Calculated properties

## Ba4CdRu3O12 (C2/m)
DFT (r2SCAN) results
total magnetic moment per atom: 0.10 μB/atom

## hexagonal CaMoN$_{2}$ (P6$_{3}$/mmc)
DFT (r2SCAN) results
energy separation between the two highest valence bands: 0.56 eV